Compound, Space group, Case, Theory, Result
rhombohedral RbLi2InCl6, R-3, "neutral missing chlorine atom (v_Cl), 30 atoms per supercell", PBEsol, calculated largest gap near EF 2.331 eV; calculated HOMO-LUMO gap 0.433 eV
RhSbS3, -, "iridium atom occupying a rhodium lattice site (Ir_Rh) in a sheet, 1/8 substitution", HSE06, E_vac − E_CBM 4.45 eV
Sr5Ga2, C2/c, -, BEEF-vdW, electronic density of states near the Fermi level (within about 0.4 eV) 1.070 states/eV per atom
RbKMn2Cl6, Cmmm, -, r2SCAN+rVV10, maximum local spin moment 4.550 μB